{"compound": "hexagonal TiPdGe (101̄0) surface", "space_group": "P6̄2m", "system": "18.9 Å thick", "method": "PBEsol", "mean distance to the nearest neighbour [Å]": 2.536, "distance between the film's outermost nuclei [Å]": 17.48, "shortest distance between two atoms [Å]": 2.430}
{"compound": "InGaSb2", "space_group": "P3m1", "system": "(11-20) surface, 4.5 Å film", "method": "PBEsol", "mean distance to the nearest neighbour [Å]": 2.647, "distance between the film's outermost nuclei [Å]": 3.022, "shortest distance between two atoms [Å]": 2.604}
{"compound": "AuGa", "system": "(001) film, about 10 Å thick, with Zn for the outermost Ga", "method": "PBE", "remark": "doubtful", "density of states within about 0.2 eV of the Fermi level [states/eV per atom]": 0.333}
{"compound": "hexagonal Tl₂VCS (112̄0) surface", "space_group": "P6̄m2", "system": "5.1 Å thick", "method": "PET-OMat-S (machine-learned potential)", "surface energy [J/m²]": 0.44}